rev-vdW-DF2 gives Ru(dmbd)(CO)2 adsorbed on Ru(0001) (dmbd: 2,3-dimethylbutadiene) a shortest ruthenium-ruthenium bond from adsorbate to surface of 2.58 Å, a minimum bond length from adsorbed-species carbon to surface ruthenium of 2.09 Å, a minimum bond length from adsorbed-species oxygen to surface ruthenium of 2.16 Å, a longest Ru–C bond in the adsorbed species of 2.26 Å, a r_max(C–C), adsorbate-internal bonds of 1.50 Å and a longest C–O bond in the adsorbed species of 1.27 Å.